DFT results

## the aqueous cleavage of the Si-O bond of SiF3-OTi(OH)3 (a cluster model of a silicate of Ti) by water, 3 further explicit waters, in pure water, associative path
ωB97M-V/SMD//B3LYP-D4 results
remark: this method missed its lab check; the change with temperature is unreliable; the vibrations don't confirm a saddle; the metal has fewer neighbors than in many solids, so may react far more easily than its film; the metal may hold too few waters; forms with a further bridge, which can be much lower, were left out
ΔG‡ at 80 °C (maximum rise in G from the reactants or any prior minimum): 50.3 kJ/mol
log10 k (Eyring, per bond, k in s⁻¹, 80 °C, pure water): 5.4
ΔG‡ at 160 °C (maximum rise in G from the reactants or any prior minimum): 63.3 kJ/mol
log10 k (Eyring, per bond, k in s⁻¹, 160 °C, pure water): 5.3

## the aqueous cleavage of the Zr-O bond of ZrF3-OZr(OH)3 (a cluster model of ZrO2) by acid hydrolysis with H3O⁺, 3 further explicit waters, etchant at 1 mol/L, hydrolysis
ωB97M-V/SMD//B3LYP-D4 results
remark: this method missed its lab check; the change with temperature is unreliable; the metal has fewer neighbors than in many solids, so may react far more easily than its film; the metal may hold too few waters; ωB97M-V's barriers on metals are below measured ones; forms with a further bridge, which can be much lower, were left out
ΔG‡ at 80 °C (maximum rise in G from the reactants or any prior minimum): 59.7 kJ/mol
log10 of the Eyring rate constant per bond (s⁻¹) at 80 °C and 1 M etchant: 4.0
ΔG‡ at 160 °C (maximum rise in G from the reactants or any prior minimum): 60.0 kJ/mol
log10 of the Eyring rate constant per bond (s⁻¹) at 160 °C and 1 M etchant: 5.7

## the aqueous cleavage of the Si-N bond of Si(OH)3-NH2 (a cluster model of silicon nitride) by HF, 1 further explicit water, etchant at 1 mol/L, associative path
ωB97M-V/SMD//B3LYP-D4 results
remark: this method missed its lab check; the change with temperature is unreliable; another of the molecules may react from a side branch more easily; ωB97M-V's Si-N barriers are far below those from measured etch rates
ΔG‡ at 80 °C (maximum rise in G from the reactants or any prior minimum): 40.2 kJ/mol
log10 of the Eyring rate constant per bond (s⁻¹) at 80 °C and 1 M etchant: 6.9

## aqueous reaction of the OH⁻ ion with WO2(OH)-NHWO2OH (a model cluster for the oxidised surface of tungsten nitride) that breaks the W–N bond, with 3 extra water molecules treated explicitly, 1 mol L⁻¹ etchant, via hydrolysis
ωB97M-V/SMD//B3LYP-D4 results
remark: this method missed its lab check; the change with temperature is unreliable; the metal has fewer neighbors than in many solids, so may react far more easily than its film; the metal may hold too few waters; ωB97M-V's barriers on metals are below measured ones; forms with a further bridge, which can be much lower, were left out
ΔG‡ at 80 °C (maximum rise in G from the reactants or any prior minimum): 14.6 kJ/mol
log10 of the Eyring rate constant per bond (s⁻¹) at 80 °C and 1 M etchant: 10.7

## Ge-Ge bond-breaking step in germanium etching by aqueous F⁻ (cluster model GeH2(GeH3)-GeH3), etchant at 1 mol/L, no additional explicit waters, direct adduct-free path
ωB97M-V/SMD//B3LYP-D4 results
remark: this method missed its lab check; the change with temperature is unreliable; rough, as its top isn't a saddle; with so few waters the barrier may be far off; ωB97M-V's barriers for Ge and SiGe are far above those from measured etch rates
ΔG‡ at 80 °C (maximum rise in G from the reactants or any prior minimum): 62.9 kJ/mol
log10 of the Eyring rate constant per bond (s⁻¹) at 80 °C and 1 M etchant: 3.6

## Si(CH3)(NH2)2-NHSiH3 + HF2⁻ + NH4⁺ reaction (aqueous, Si-N cleavage, SiCN cluster model), 3 more waters included explicitly, 1 mol dm⁻³ etchant with its components already associated, proceeds associatively
ωB97M-V/SMD//B3LYP-D4 results
remark: this method missed its lab check; the change with temperature is unreliable; probably overstates the barrier, as another protonated group would leave first; another path, with a much lower barrier, may be taken instead; ωB97M-V's Si-N barriers are far below those from measured etch rates
ΔG‡ at 80 °C (maximum rise in G from the reactants or any prior minimum): 40.3 kJ/mol
log10 of the reaction rate per bond in 1/s from the Eyring equation at 80 °C with the preassociated etchant complex at 1 M: 6.9

## HOCl-induced oxidation in water of the Si–Ge linkage in a SiH2(GeH3)–GeH3 cluster representing SiGe, +3 explicit H2O, 1 M etchant, 1-step oxidation
ωB97M-V/SMD//B3LYP-D4 results
remark: this method missed its lab check; the change with temperature is unreliable; only the oxidant's O transfer was searched, and its Cl transfer may be much faster; ωB97M-V's barriers for Ge and SiGe are far above those from measured etch rates
ΔG‡ at 80 °C (maximum rise in G from the reactants or any prior minimum): 115.6 kJ/mol
log10 of the Eyring rate constant per bond (s⁻¹) at 80 °C and 1 M etchant: -4.2

## the aqueous cleavage of the Si-O bond of Si(CH3)(OH)2-OSi(OH)3 (a cluster model of a low-k organosilicate) by two HF, 3 further explicit waters, etchant at 1 mol/L, its parts already together, associative path
ωB97M-V/SMD//B3LYP-D4 results
remark: this method missed its lab check; the change with temperature is unreliable
ΔG‡ at 80 °C (maximum rise in G from the reactants or any prior minimum): 78.3 kJ/mol
log10 of the reaction rate per bond in 1/s from the Eyring equation at 80 °C with the preassociated etchant complex at 1 M: 1.3

## wet-chemical oxidation of the Si-C bond in a SiOCH low-k dielectric (Si(OH)2F-CH3 cluster) by aqueous H2O2, reactants plus 3 explicit H2O, etchant conc. 1 M, multistep oxidative route
ωB97M-V/SMD//B3LYP-D4 results
remark: this method missed its lab check; the change with temperature is unreliable; probably too high, as this functional overestimates saddles with a long O-O bond
ΔG‡ at 80 °C (maximum rise in G from the reactants or any prior minimum): 169.4 kJ/mol
log10 of the Eyring rate constant per bond (s⁻¹) at 80 °C and 1 M etchant: -12.2

## HF-induced Si-Br cleavage in Si(SiH3)3-Br (halogen-etched Si cluster model, aqueous), associative path, 1 extra explicit water, 1 M etchant
ωB97M-V/SMD//B3LYP-D4 results
remark: this method missed its lab check; the change with temperature is unreliable
ΔG‡ at 80 °C (maximum rise in G from the reactants or any prior minimum): 43.2 kJ/mol
log10 of the Eyring rate constant per bond (s⁻¹) at 80 °C and 1 M etchant: 6.5

## the aqueous cleavage of the Si-As bond of SiH2(OH)-AsH2 (a cluster model of arsenic-doped silicon) by water (helped by NH3), 3 further explicit waters, etchant at 1 mol/L, associative path
ωB97M-V/SMD//B3LYP-D4 results
remark: this method missed its lab check; the change with temperature is unreliable
ΔG‡ at 80 °C (maximum rise in G from the reactants or any prior minimum): 63.2 kJ/mol
log10 of the Eyring rate constant per bond (s⁻¹) at 80 °C and 1 M etchant: 3.5

## acid hydrolysis of the Si–N bond in the silicon nitride cluster model Si(OH)3-NHSiH3 by H3O⁺ in aqueous solution, no added explicit waters, c(etchant) = 1 mol dm⁻³, via an associative pathway
ωB97M-V/SMD//B3LYP-D4 results
remark: this method missed its lab check; the change with temperature is unreliable; with so few waters the barrier may be far off; ωB97M-V's Si-N barriers are far below those from measured etch rates
ΔG‡ at 80 °C (maximum rise in G from the reactants or any prior minimum): 53.4 kJ/mol
log10 of the Eyring rate constant per bond (s⁻¹) at 80 °C and 1 M etchant: 5.0
ΔG‡ at 160 °C (maximum rise in G from the reactants or any prior minimum): 54.1 kJ/mol
log10 of the Eyring rate constant per bond (s⁻¹) at 160 °C and 1 M etchant: 6.4

## aqueous cleavage of the Zn-O bond of Zn(OH)(H2O)2-OZn(OH)(H2O)2 (a cluster model of an oxide of In, Ga, Zn or Sn, such as IGZO or ITO) by acetic acid, 3 additional explicit waters, etchant concentration 1 mol/L, via initial coordination of the entering group to the metal
ωB97M-V/SMD//B3LYP-D4 results
remark: this method missed its lab check; the change with temperature is unreliable; the metal has fewer neighbors than in many solids, so may react far more easily than its film; the metal may hold too few waters; ωB97M-V's barriers on metals are below measured ones; forms with a further bridge, which can be much lower, were left out
ΔG‡ at 80 °C (maximum rise in G from the reactants or any prior minimum): 37.4 kJ/mol
log10 of the Eyring rate constant per bond (s⁻¹) at 80 °C and 1 M etchant: 7.3

## the aqueous cleavage of the Si-O bond of Si(OH)3-OSi(CH3)3 (a cluster model of a silylated oxide or low-k film) by HF, 3 further explicit waters, etchant at 1 mol/L, associative path
ωB97M-V/SMD//B3LYP-D4 results
remark: this method missed its lab check; the change with temperature is unreliable
ΔG‡ at 80 °C (maximum rise in G from the reactants or any prior minimum): 74.4 kJ/mol
log10 of the Eyring rate constant per bond (s⁻¹) at 80 °C and 1 M etchant: 1.9

## the aqueous cleavage of the Si-N bond of SiF3-NHCH3 (a cluster model of SiCN) by H3PO4, 3 further explicit waters, etchant at 1 mol/L, associative path
ωB97M-V/SMD//B3LYP-D4 results
remark: this method missed its lab check; the change with temperature is unreliable; ωB97M-V's Si-N barriers are far below those from measured etch rates
ΔG‡ at 80 °C (maximum rise in G from the reactants or any prior minimum): 63.0 kJ/mol
log10 of the Eyring rate constant per bond (s⁻¹) at 80 °C and 1 M etchant: 3.6
ΔG‡ at 160 °C (maximum rise in G from the reactants or any prior minimum): 61.1 kJ/mol
log10 of the Eyring rate constant per bond (s⁻¹) at 160 °C and 1 M etchant: 5.6

## Ge–Ge bond rupture on HF2⁻ attack in aqueous medium (germanium represented by the cluster Ge(GeH3)(OH)2–GeH3), explicit solvation by 3 further H2O, 1 mol dm⁻³ etchant, by an associative mechanism
ωB97M-V/SMD//B3LYP-D4 results
remark: this method missed its lab check; the change with temperature is unreliable; ωB97M-V's barriers for Ge and SiGe are far above those from measured etch rates
ΔG‡ at 80 °C (maximum rise in G from the reactants or any prior minimum): 122.2 kJ/mol
log10 of the Eyring rate constant per bond (s⁻¹) at 80 °C and 1 M etchant: -5.2

## Si-C bond oxidation in Si(OSiH3)2(OH)-CH3 (cluster model of a low-k organosilicate) by HO2⁻, aqueous phase, reactants plus 3 explicit H2O, etchant conc. 1 M, multistep oxidative route
ωB97M-V/SMD//B3LYP-D4 results
remark: this method missed its lab check; the change with temperature is unreliable; probably too high, as this functional overestimates saddles with a long O-O bond
ΔG‡ at 80 °C (maximum rise in G from the reactants or any prior minimum): 136.0 kJ/mol
log10 of the Eyring rate constant per bond (s⁻¹) at 80 °C and 1 M etchant: -7.2

## the aqueous cleavage of the Si-N bond of Si(OH)F2-NHSiH3 (a cluster model of silicon nitride) by HF with HCl, 3 further explicit waters, etchant at 1 mol/L, its parts already together, associative path
ωB97M-V/SMD//B3LYP-D4 results
remark: this method missed its lab check; the change with temperature is unreliable; ωB97M-V's Si-N barriers are far below those from measured etch rates
ΔG‡ at 80 °C (maximum rise in G from the reactants or any prior minimum): 49.3 kJ/mol
log10 of the reaction rate per bond in 1/s from the Eyring equation at 80 °C with the preassociated etchant complex at 1 M: 5.6

## the aqueous cleavage of the Sn-O bond of Sn(CH3)(OH)2-OSn(OH)2CH3 (a cluster model of a tin-oxo resist) by F⁻, 3 further explicit waters, etchant at 1 mol/L, a path on which the metal first binds the new group
ωB97M-V/SMD//B3LYP-D4 results
remark: this method missed its lab check; the change with temperature is unreliable; the metal has fewer neighbors than in many solids, so may react far more easily than its film; the metal may hold too few waters; ωB97M-V's barriers on metals are below measured ones; forms with a further bridge, which can be much lower, were left out
ΔG‡ at 80 °C (maximum rise in G from the reactants or any prior minimum): 30.1 kJ/mol
log10 of the Eyring rate constant per bond (s⁻¹) at 80 °C and 1 M etchant: 8.4

## the aqueous cleavage of the Si-O bond of SiF3-OSi(CH3)3 (a cluster model of a silylated oxide or low-k film) by water, 3 further explicit waters, in pure water, associative path
ωB97M-V/SMD//B3LYP-D4 results
remark: this method missed its lab check; the change with temperature is unreliable
ΔG‡ at 80 °C (maximum rise in G from the reactants or any prior minimum): 50.6 kJ/mol
log10 k (Eyring, per bond, k in s⁻¹, 80 °C, pure water): 5.4
ΔG‡ at 160 °C (maximum rise in G from the reactants or any prior minimum): 64.4 kJ/mol
log10 k (Eyring, per bond, k in s⁻¹, 160 °C, pure water): 5.2

## the aqueous cleavage of the Si-O bond of Si(CH2CH2CF3)(CH3)2-OSiH3 (a cluster model of a silylated oxide or low-k film) by H3PO4, 3 further explicit waters, etchant at 1 mol/L, direct path with no adduct
ωB97M-V/SMD//B3LYP-D4 results
remark: this method missed its lab check; the change with temperature is unreliable
ΔG‡ at 80 °C (maximum rise in G from the reactants or any prior minimum): 116.1 kJ/mol
log10 of the Eyring rate constant per bond (s⁻¹) at 80 °C and 1 M etchant: -4.3
ΔG‡ at 160 °C (maximum rise in G from the reactants or any prior minimum): 133.3 kJ/mol
log10 of the Eyring rate constant per bond (s⁻¹) at 160 °C and 1 M etchant: -3.1

## OH⁻-mediated Mo–O bond scission in the MoO3 model cluster MoO2(OH)-OMoO2OH in water, with 6 extra water molecules treated explicitly, 1 mol L⁻¹ etchant, via hydrolysis
ωB97M-V/SMD//B3LYP-D4 results
remark: this method missed its lab check; the change with temperature is unreliable; the metal has fewer neighbors than in many solids, so may react far more easily than its film; the metal may hold too few waters; ωB97M-V's barriers on metals are below measured ones; forms with a further bridge, which can be much lower, were left out
ΔG‡ at 80 °C (maximum rise in G from the reactants or any prior minimum): 42.5 kJ/mol
log10 of the Eyring rate constant per bond (s⁻¹) at 80 °C and 1 M etchant: 6.6

## splitting of the SiH-Si bond by NH2O⁻ at a (111)-type corner atom of a water-solvated ten-atom silicon cage with dangling bonds saturated by hydrogen, explicit solvation by 3 further H2O, 1 mol dm⁻³ etchant, by an associative mechanism
ωB97M-V/SMD//B3LYP-D4 results
remark: this method missed its lab check; the change with temperature is unreliable
ΔG‡ at 80 °C (maximum rise in G from the reactants or any prior minimum): 78.5 kJ/mol
log10 of the Eyring rate constant per bond (s⁻¹) at 80 °C and 1 M etchant: 1.3

## aqueous oxidation of the Ge-Si bond of GeH2-Si on an edge of a ten-atom cage cut from silicon and capped with H, as on a (100) face, with Si elsewhere (a cluster model of SiGe) by peracetic acid, reactants plus 3 explicit H2O, etchant conc. 1 M, multistep oxidative route
ωB97M-V/SMD//B3LYP-D4 results
remark: this method missed its lab check; the change with temperature is unreliable; ωB97M-V's barriers for Ge and SiGe are far above those from measured etch rates
ΔG‡ at 80 °C (maximum rise in G from the reactants or any prior minimum): 121.4 kJ/mol
log10 of the Eyring rate constant per bond (s⁻¹) at 80 °C and 1 M etchant: -5.1